Task: estimate the r²SCAN result for N_O point defect close to the interface of amorphous HfO2 on amorphous In2O3 (5.5 Å into the amorphous In2O3 from interface 1) (remark: one site in one model; one charge is only metastable; the glass itself may hold the carrier; includes a wider rearrangement of the stack; a lower state of another sort isn't counted; an unsure charge correction; the same calculation in HSE06 missed its lab check).
Answer: thermodynamic charge-state transition energy (+5/+4) measured from the valence band top of amorphous In2O3 1.73 eV